Calculated properties

PET-OMAD-S (machine-learned potential) gives a neutral S vacancy (V_S) in NiS (P42/mmc, #131) (32-atom cell, S-rich) a ΔEf of 3.24 eV. r2SCAN predicts that Ir2Co2C (P4/mmm, #123) has a magnetic moment per atom of 1.04 μ_B/atom. PBEsol predicts that the (010) surface of Zn3CdO4 (Cm, #8) (6.6 Å film) has an electron affinity χ of 4.89 eV. PBEsol gives a substitutional Pt impurity at the Pd site (Pt_Pd) in C15 Laves phase Pd2Ba (1 in 16) a substitutional energy of -0.28 eV.